DFT results

We ran DFT-r2SCAN on a Zn atom (bonded to 5 O; 3.61 Å from the defect) at interstitial H (charge -1; as H on metal; nearest metals Zn at 1.7 Å, In at 1.9 Å, Zn at 2.4 Å, In at 3.1 Å and Ga at 3.5 Å) in InGaZnO4 in the amorphous phase (remark: not checked against measurements; a learned potential made the glass; usually not the lowest form at this charge; without the cell's charged background, about 0.2 eV higher per unit of positive charge; with the core hole its sign may differ) and found that its initial-state Zn 1s core-level binding energy shift relative to the Zn average in the defect-free film is -0.28 eV and its defect-induced initial-state shift in the Zn 1s binding energy of the same atom is -0.12 eV.